Calculated properties

Q: What does AM05 give for Ba2SrTi3O9 (Cmmm, No. 65) (uniaxial strain ∥ [100]: -1.2%) (remark: doubtful)?
A: The hole mass (harmonic mean over directions) is 1.107 m_e.

Task: estimate the PBEsol result for TaNbO5 (Pmc2_1, No. 26) (uniaxial strain ∥ [100]: -1.5%).
Answer: hole mass (harmonic mean over directions) 1.696 m_e, energy relative to the unstrained cell 3.095 meV/atom and uniaxial stress, positive in tension -4.900 GPa

Q: What does PBEsol give for Y3Sc2InN6 (Cm) (-2.25% biaxial strain in the (010) plane)?
A: The hole mass (harmonic mean over directions) is 0.541 m_e, the energy relative to the unstrained cell is 16.78 meV/atom and the mean in-plane stress, positive in tension is -9.313 GPa.

Q: What does GLLB-SC give for GeSi5 (Pmma, No. 51)?
A: The hole mass (harmonic mean over directions) is 0.217 m_e.

Q: What does PBEsol give for KLi4NbO5 (P-1, No. 2) (remark: doubtful)?
A: The hole mass (harmonic mean over directions) is 2.474 m_e.

Task: estimate the TPSS result for monoclinic indium germanate (uniaxial strain ∥ [010]: +2%).
Answer: hole mass (harmonic mean over directions) 1.361 m_e

Q: What does WC give for smithsonite (ZnCO3) (R-3c) (+0.5% biaxial strain in the (0001) plane)?
A: The hole mass (harmonic mean over directions) is 1.686 m_e, the energy relative to the unstrained cell is 0.413 meV/atom and the mean in-plane stress, positive in tension is 1.446 GPa.

Task: estimate the PBEsol result for Sr2BiNbO6 (Pmm2, No. 25) (remark: doubtful).
Answer: hole mass (harmonic mean over directions) 1.141 m_e

Task: estimate the PBE+D3(BJ) result for alpha-silicon nitride (+1% equibiaxial strain in (0001), other strain components zero).
Answer: hole mass (harmonic mean over directions) 1.412 m_e

Q: What does LDA give for SiBr4 (P21/c)?
A: The hole mass (harmonic mean over directions) is 2.882 m_e.

Task: estimate the PW91 result for BaPbZr2O6 (Pmm2, No. 25) (remark: doubtful).
Answer: hole mass (harmonic mean over directions) 1.681 m_e

Task: estimate the PBEsol result for CaH2GeO4 (I-42d) (at 6 GPa) (remark: doubtful).
Answer: hole mass (harmonic mean over directions) 2.344 m_e

Task: estimate the revTPSS result for PbSnZr2O6 (P4/mmm, No. 123) (remark: doubtful).
Answer: hole mass (harmonic mean over directions) 0.415 m_e

Q: What does RPBE give for Mg4AlNbO8 (I-4, No. 82) (remark: doubtful)?
A: The hole mass (harmonic mean over directions) is 3.140 m_e.

Q: What does AM05 give for Mg2ZrTiO6 (P4/mmm) (remark: doubtful)?
A: The hole mass (harmonic mean over directions) is 1.607 m_e.

Q: What does r2SCAN+rVV10 give for Pb2BiTaO6 (Amm2, No. 38)?
A: The hole mass (harmonic mean over directions) is 0.687 m_e.

Task: estimate the PBEsol result for silver iodate (P6_3, No. 173).
Answer: hole mass (harmonic mean over directions) 2.721 m_e

Q: What does LDA give for Mg3CdGe4O8 (Pm, No. 6)?
A: The hole mass (harmonic mean over directions) is 1.795 m_e.

Q: What does r2SCAN give for GeBi2Sb2Te7 (P3m1, No. 156) ((0001) biaxial strain, ε = +3%) (remark: doubtful: the gap is so narrow that the bands may be inverted)?
A: The hole mass (harmonic mean over directions) is 0.055 m_e.

Task: estimate the PBEsol result for InAl2AsSb2 (Cm, No. 8).
Answer: hole mass (harmonic mean over directions) 0.122 m_e, shear modulus (Hill average) 28.30 GPa, Young's modulus (Hill average) 72.36 GPa, Poisson's ratio (Hill average) 0.279 and Vickers hardness (empirical estimate) 4.273 GPa

Q: What does PBE+D3(BJ) give for SbAsF6 (Pm, No. 6) (under +3.6% shear between [100] and [010])?
A: The hole mass (harmonic mean over directions) is 2.111 m_e, the energy relative to the unstrained cell is 0.295 meV/atom and the shear stress is 0.299 GPa.

Q: What does r2SCAN give for Al3As2Sb (P3m1, No. 156)?
A: The hole mass (harmonic mean over directions) is 0.258 m_e.

Task: estimate the PBE+D3 result for γ-gallium selenide ((0001) biaxial strain, ε = -2%).
Answer: hole mass (harmonic mean over directions) 0.280 m_e, energy relative to the unstrained cell 7.176 meV/atom and mean in-plane stress, positive in tension -2.298 GPa
In experiments on GaSe (phase not stated), the hole mass is 0.5 m_e (density-of-states, approximate value, p-type, Hall constant).

Q: What does AM05 give for Sr3ReH7 (P6_3/mmc, No. 194) (uniaxial strain ∥ [0001]: -3%) (remark: doubtful)?
A: The hole mass (harmonic mean over directions) is 1.078 m_e.